orthorhombic KBa<sub>2</sub>NpS<sub>5</sub> (Immm) by HSE06 -> computed bandgap 1.42 eV